{"compound": "zinc oxide", "system": "(V_Zn + Sn_Zn) complex, charge +2, spin 1, about Cs symmetry, nucleus: Zn with 4 O at 1.94 to 2.01 Å, 2.01 Å from the atom with the most spin, mean of 2 alike", "method": "PBEsol on HSE06 geometries", "zinc-67 nuclear quadrupole coupling constant (NQCC) [MHz]": 12.8, "spin-up minus spin-down electron count in the atom's Voronoi cell [electrons]": 0.019}